Computed values

- TiNbSi₄ (110) (F222, no. 22), 8.3-Å-thick slab: PET-OMAD-S (machine-learned potential) surface energy per unit area 2.53 J/m2
- wurtzite BeSe (P63mc), (11-20) surface, 11.0 Å film: PET-MAD-S 1.6+D3(BJ) (machine-learned potential) surface energy per unit area 0.66 J/m2
- 1T-TiSSe, freestanding sheet, layer count 1: rev-vdW-DF2 D(E) averaged from about 0.2 eV below to about 0.2 eV above EF 0.245 states/eV per atom
- Sn₂Ge₃Si₃ (Cm, no. 8): PET-OMat-S (machine-learned potential) K0 55 GPa